Simulation summary

compound; space group; theory; result
Au10LaBa; Pmmm, no. 47; r2SCAN meta-GGA; "unscreened plasma energy of free electrons 4.85 eV; least unscreened plasma energy over polarisations 3.54 eV; plasmonic quality −ε1/ε2 at 633 nm 0.67; sunlight absorbed by an opaque piece 36 %; daylight through a 10 nm film 47 %; width of hyperbolic range 0.00 eV"
FeNi2Ir; Pmmn; r2SCAN meta-GGA; "unscreened plasma energy of free electrons 4.34 eV; sunlight absorbed by an opaque piece 35 %; daylight through a 10 nm film 11 %; width of hyperbolic range 0.00 eV; mean interband ε2 from 800 to 2500 nm 49"
Sc2Mn3Ni; P63/mmc; r2SCAN meta-GGA; "unscreened plasma energy of free electrons 2.49 eV; lowest plasmon 13.94 eV; plasmonic quality −ε1/ε2 at 633 nm 0.11; sunlight absorbed by an opaque piece 42 %; daylight through a 10 nm film 24 %; mean interband ε2 from 800 to 2500 nm 38"
Al6PdSr; P4/mmm, no. 123; r2SCAN meta-GGA; "unscreened plasma energy of free electrons 5.02 eV; least unscreened plasma energy over polarisations 3.97 eV; lowest plasmon 14.21 eV; sunlight absorbed by an opaque piece 40 %; daylight through a 10 nm film 20 %; width of hyperbolic range 0.00 eV"
AlPdNb; Cmcm, no. 63; r2SCAN meta-GGA; "unscreened plasma energy of free electrons 5.59 eV; least unscreened plasma energy over polarisations 3.98 eV; lowest plasmon 17.72 eV; plasmonic quality −ε1/ε2 at 633 nm 0.26; sunlight absorbed by an opaque piece 38 %; daylight through a 10 nm film 28 %"
MgRu3B4; Cmcm; r2SCAN meta-GGA; "unscreened plasma energy of free electrons 3.38 eV; least unscreened plasma energy over polarisations 1.77 eV; lowest plasmon 23.78 eV; sunlight absorbed by an opaque piece 52 %; daylight through a 10 nm film 23 %; width of hyperbolic range 0.15 eV"
Zn2RuBaGe; P4/mmm, no. 123; r2SCAN meta-GGA; "unscreened plasma energy of free electrons 3.22 eV; least unscreened plasma energy over polarisations 3.12 eV; lowest plasmon 0.81 eV; interband onset 0.79 eV; width of clear window above plasmon 0.00 eV; sunlight absorbed by an opaque piece 62 %"
Zn2PtCa8; C2/m, no. 12; r2SCAN meta-GGA; "unscreened plasma energy of free electrons 2.73 eV; least unscreened plasma energy over polarisations 2.59 eV; lowest plasmon 9.93 eV; plasmonic quality −ε1/ε2 at 633 nm 0.81; sunlight absorbed by an opaque piece 36 %; daylight through a 10 nm film 46 %"
Sn2AuPdSr; P4/nmm, no. 129; r2SCAN meta-GGA; "unscreened plasma energy of free electrons 5.27 eV; least unscreened plasma energy over polarisations 4.24 eV; lowest plasmon 11.32 eV; plasmonic quality −ε1/ε2 at 633 nm 0.75; sunlight absorbed by an opaque piece 33 %; daylight through a 10 nm film 35 %"
RhRu3La2Ge4; P-4m2, no. 115; r2SCAN meta-GGA; "unscreened plasma energy of free electrons 3.64 eV; least unscreened plasma energy over polarisations 2.97 eV; lowest plasmon 14.41 eV; sunlight absorbed by an opaque piece 50 %; daylight through a 10 nm film 27 %; width of hyperbolic range 0.00 eV"
Al6PtRu5; Immm, no. 71; r2SCAN meta-GGA; "unscreened plasma energy of free electrons 5.59 eV; least unscreened plasma energy over polarisations 5.07 eV; lowest plasmon 23.23 eV; sunlight absorbed by an opaque piece 39 %; daylight through a 10 nm film 48 %; width of hyperbolic range 0.00 eV"
Ni2Ag3O4; P63/mmc, no. 194; r2SCAN meta-GGA; "unscreened plasma energy of free electrons 2.97 eV; least unscreened plasma energy over polarisations 1.20 eV; sunlight absorbed by an opaque piece 60 %; daylight through a 10 nm film 46 %; mean interband ε2 from 800 to 2500 nm 9.2"
CaNi2Cu3; P6/mmm; r2SCAN meta-GGA; "unscreened plasma energy of free electrons 4.54 eV; plasmonic quality −ε1/ε2 at 633 nm 0.32; sunlight absorbed by an opaque piece 38 %; daylight through a 10 nm film 30 %; width of hyperbolic range 0.00 eV; mean interband ε2 from 800 to 2500 nm 36"
Zn2Ag2La3; Immm, no. 71; r2SCAN meta-GGA; "unscreened plasma energy of free electrons 2.80 eV; least unscreened plasma energy over polarisations 2.35 eV; lowest plasmon 11.04 eV; plasmonic quality −ε1/ε2 at 633 nm 0.94; sunlight absorbed by an opaque piece 34 %; daylight through a 10 nm film 35 %"
CaSc6Se8; Fm-3m; r2SCAN meta-GGA; "unscreened plasma energy of free electrons 4.00 eV; lowest plasmon 1.69 eV; width of clear window above plasmon 0.00 eV; sunlight absorbed by an opaque piece 60 %; daylight through a 10 nm film 88 %; mean interband ε2 from 800 to 2500 nm 3.6"
Ga4PtSr; Cmcm, no. 63; r2SCAN meta-GGA; "unscreened plasma energy of free electrons 4.84 eV; least unscreened plasma energy over polarisations 3.93 eV; lowest plasmon 13.42 eV; plasmonic quality −ε1/ε2 at 633 nm 0.53; sunlight absorbed by an opaque piece 30 %; daylight through a 10 nm film 21 %"